r2SCAN gives Y₃Co₄Ga₂ (C2/m) a C44 of 56.8 GPa, a C55 of 20.2 GPa, a C66 of 28.6 GPa, a C15 of -17.8 GPa, a C25 of 10.6 GPa and a C35 of 17.4 GPa.

r2SCAN predicts that Hf₄Ru₅Ga (P4/mmm) has a first-neighbor distance r(Ru–Ga) of 2.68 angstrom and a first-neighbor distance r(Hf–Ru) of 2.74 angstrom.

r2SCAN predicts that Hf₄ZnC₂P (P6̄m2) has an avg. Bader vol. (Hf) of 13.1 Å³, an avg. Bader vol. (Zn) of 23.9 Å³, an avg. Bader vol. (C) of 14.4 Å³ and an avg. Bader vol. (P) of 20.6 Å³.

r2SCAN predicts that CaPdSi₂ (Cmcm) has a Pd 4d PDOS per atom integrated over occupied states of 9.3, a Pd 4d-band center vs. E_F (occupied states) of -4.26 eV, a Si 3p PDOS per atom integrated over occupied states of 3.1 and a Si 3p-band center vs. E_F (occupied states) of -3.35 eV.

HSE06 gives CsAlTiO₄ (Imm2) a theoretical minimum direct energy gap of 5.84 eV and a theoretical energy gap including spin-orbit interaction of 5.79 eV.

r2SCAN+rVV10 predicts that Nd[B(OH)₄](SO₄)·2H₂O (P2₁/m) has an average volume per atom of 9.3 Å^3/atom.

r2SCAN+rVV10 predicts that ordered Cs₀.₅Rb₀.₅SH (Pm) has an average volume per atom of 27.9 Å^3/atom.

r2SCAN predicts that Ta₂FeNi₉ (P4/mmm) has a CIE L* of 83, a CIELAB red-green coordinate a* of 0.00, a b* (CIELAB color) of 0.00 and a chroma (C*_ab) of 0.00.